aluminium (I4/mmm, #139), vanadium substitutional, 1 in 36 by DFT-HSE06 → substitution energy -0.53 eV
magnetite (ferrosoferric oxide), Br dopant on an O site, 1 in 16 by DFT-PBEsol (remark: doubtful: the cells may be in different spin or electronic states, so their differences needn't come from the stated change) → substitution energy 4.18 eV
AuPSe₄ (P-1, #2), Bi dopant on a Se site (site 3 of 4), 1 in 24 by HSE06+D3(BJ) → substitution energy 0.93 eV
HfNiCuIn (F-43m, #216), Ti dopant on a Hf site, 1 in 8 by DFT-HSE06 (remark: doubtful: it includes the strain energy of another functional's geometry) → substitution energy 0.39 eV
SrGe2P2 (R-3m), Si substituting for P, 1 in 14 by DFT-HSE06 (remark: doubtful: it includes the strain energy of another functional's geometry) → substitution energy 0.99 eV
CsPbInCl₆ (P312, #149), Sn dopant on a Pb site, 1 in 6 by vdW-DF3-opt2 (remark: doubtful: it includes the strain energy of another functional's geometry) → substitution energy 0.41 eV
Ga5AlP3As3 (P3m1), Hg substituting for Ga (site 1 of 5), 1 in 15 by AM05 (remark: doubtful: it includes the strain energy of another functional's geometry) → substitution energy 1.52 eV
Co2Pt5Ni5 (C2/m), Ag substituting for Pt (next to 8 Ni and 4 Pt), 1 in 15 by DFT-PBEsol → substitution energy 0.74 eV
3R-ScCuO₂, Rh dopant on a Cu site, 1 in 13 by DFT-HSE06 (remark: doubtful: it includes the strain energy of another functional's geometry) → substitution energy 2.03 eV
NaAuGe (Imm2, #44), Zn dopant on an Au site, 1 in 8 by DFT-r2SCAN → substitution energy 0.39 eV
SrPdAuSi₂ (I-4m2, #119), Ga dopant on a Si site, 1 in 10 by DFT-HSE06 → substitution energy -0.13 eV
MgHfZn₂ (Fm-3m, #225), Li dopant on a Mg site, 1 in 8 by DFT-r2SCAN → substitution energy -0.10 eV